Calculated properties

LiNbS₃ (No. 148), Zn_Li, 1 out of 6
functional: DFT-PBEsol
substitution energy: 1.25 eV

ordered K₀.₄Na₀.₆Br (No. 139), Cs_K, 1 out of 10
functional: r²SCAN+D4
remark: doubtful: it includes the strain energy of another functional's geometry
substitution energy: 0.41 eV

NaAgSn (No. 194), In_Sn, 1 out of 12
functional: DFT-PBE
substitution energy: 0.03 eV

ordered Al₀.₇₅In₀.₂₅N (No. 215), Ga_In, 1 out of 4
functional: DFT-PBE
substitution energy: -1.57 eV

ordered MoS₁.₇₅Se₀.₂₅ (No. 6), Bi_Mo (site 3 of 4), 1 out of 8
functional: PBE+D3(BJ)
substitution energy: 6.06 eV

FeB-type YNi (No. 62), La_Y, 1 out of 16
functional: DFT (LDA)
remark: doubtful: it includes the strain energy of another functional's geometry
substitution energy: 0.52 eV

B2 NiAl (Pm-3m), Zn substituting for Al, 1 in 16
functional: DFT (LDA)
substitution energy: 0.80 eV

MoRe₃S₄Te₄ (No. 160), Cl_S (next to 3 Re), 1 out of 8
functional: DFT-PBEsol
substitution energy: 1.35 eV

ordered HfSSe₀.₅Te₀.₅ (No. 156), Lu_Hf (6-fold site), 1 out of 8
functional: r²SCAN+D3(BJ)
substitution energy: -0.29 eV

ordered Ga₀.₅Al₀.₅P₀.₅Sb₀.₅ (No. 160), As_P, 1 out of 7
functional: DFT-PBEsol
substitution energy: 0.00 eV

Cu₃TeS₃Cl (No. 160), O_Cl, +0.8% biaxial strain in the (0001) plane, 1/4 doping
functional: SevenNet-l3i5 (machine-learned potential)
substitution energy: 0.32 eV

WMoSe2Te2 (P-6m2), In substituting for W, 1 in 4
functional: rev-vdW-DF2
remark: doubtful
substitution energy: 1.92 eV